We ran r²SCAN on MoTi5C6 in C2/m, #12 and found that its mean density of states in a window of roughly ±0.4 eV centred on EF is 0.272 states/eV per atom.
When NiPdCoFe in Pmmm, #47 (uniaxially strained by -1% along [100]) is calculated with EAM (force field), the total energy per atom referenced to zero strain is 0.273 meV atom⁻¹ and the σ_uniaxial (tensile > 0) is -0.695 GPa.
As measured, RuAs2 (Pnnm) has a band gap of 0.8 eV. We ran HSEsol on anduoite (RuAs2) and found that its calculated band gap Eg is 1.07 eV.
We ran SevenNet-l3i5 (machine-learned potential) on MnFe2NiB2 in Cmm2 and found that its mean atomic volume is 9.1 Å³/atom.
We ran PBEsol on CsSnI2Br in Imma (C2/m order) and found that its energy relative to the ordered P4/mmm structure is 2.352 meV atom⁻¹.
When NiCoPtSi6 in Imm2, #44 is calculated with PBE, the mean density of states in a window of roughly ±0.2 eV centred on EF is 0.167 states/eV per atom.
We ran r²SCAN on CsGeBrI2 in Cm and found that its CBM effective mass is 0.20 mₑ.
When Nb2TaN3 in P-3m1, #164 (at 10 gigapascals) is calculated with vdW-DF, the calculated band gap Eg is 0.00 eV.
We ran PBE on LaBa2SbO6 in R-3, #148 ((0001) in-plane biaxial strain of +2%) (remark: doubtful) and found that its harmonic average of the effective mass of holes over crystal directions is 6.660 mₑ.
We ran PBEsol on AgCd in Pm-3m, #221 and found that its stiffness matrix element C44 is 58.65 GPa and its Voigt-Reuss-Hill Poisson ratio ν_VRH is 0.400.
When NiFeO3 in R-3, #148 is calculated with PBE, the a-axis length is 4.862 Å, the c is 13.41 Å, the volumetric mass density is 5.900 g/cm^3, the average distance from each atom to its closest neighbor is 1.891 Å, the min. Fe–1NN distance is 1.876 Å and the distance from iron to the furthest atom in its first coordination sphere is 1.932 Å.
When vacancy-ordered double perovskite Cs2SnCl6 in Fm-3m is calculated with r²SCAN (remark: doubtful), the harmonic average of the effective mass of holes over crystal directions is 1.922 mₑ.
As measured, H2CoO2 (β, C6 type, P-3m1) has a density of 3.81 g/cm³. We ran PBEsol on H2CoO2 in Cm, #8 and found that its volumetric mass density is 4.256 g/cm^3, its average distance from each atom to its closest neighbor is 1.199 Å, its a-axis length is 5.977 Å, its b-axis lattice constant is 9.438 Å, its c is 2.920 Å and its lattice angle β of the conventional cell is 118.3 deg.
When Hg2MnTe3 in Cm, #8 (shear strain of +4.5% between the [010] and [001] directions) is calculated with PBE, the maximum local spin moment is 4.702 μ_B, the total energy per atom referenced to zero strain is 2.328 meV atom⁻¹ and the shear stress τ is 0.471 GPa.
We ran MACE-MPA-0 (machine-learned potential) on AsGaSe2Te in R3m, #160 (remark: doubtful: it includes the strain energy of another functional's geometry) and found that its formation energy per atom is -0.25 eV/atom.
We ran PBE on FeMn12La in Fm-3c, #226 and found that its mean atomic volume is 12.5 Å³/atom.
When YZnGaO4 in R3m (-1.6% biaxial strain in the (10-10) plane) is calculated with PBEsol, the mean atomic volume is 12.0 Å³/atom.
We ran PBEsol on RuFe7 in P-6m2, #187 and found that its mean density of states in a window of roughly ±0.2 eV centred on EF is 1.112 states/eV per atom, its Hill-averaged shear modulus GH is 198.1 GPa, its E_VRH is 493.9 GPa, its stiffness matrix element C11 is 588.8 GPa, its stiffness matrix element C12 is 198.4 GPa and its stiffness matrix element C13 is 173.3 GPa.
We ran PBEsol on Hf3P2S3 in P-62m, #189 and found that its frequency of the lowest Γ-point optical mode (negative values denote imaginary frequencies) is 39.93 1/cm.
Experiment gives InGaP2 (phase not stated) a band gap of 1.83 eV (p-type). We ran GW (G₀W₀@PBEsol) on InGaP2 in Cm (at 2 GPa) and found that its calculated band gap Eg is 1.90 eV.
When FeCo in R-3m, #166 is calculated with r²SCAN (remark: doubtful: it includes the strain energy of another functional's geometry), the total-energy difference E − E_Amm2 is 147.4 meV atom⁻¹.
When NaLaZr2O6 in Imm2 is calculated with PBEsol (remark: without LO-TO splitting), the highest Γ-point phonon frequency is 780 1/cm.
When MoTiNa2O6 in R3, #146 ((0001) in-plane biaxial strain of +1.5%) is calculated with PBEsol, the total energy per atom referenced to zero strain is 3.640 meV atom⁻¹ and the ⟨σ∥⟩ (tension positive) is 3.604 GPa.
We ran GFN1-xTB (tight binding) on Sn2Si3CGe4 in Imm2, #44 ((001) in-plane biaxial strain of +2%) and found that its mean atomic volume is 21.9 Å³/atom.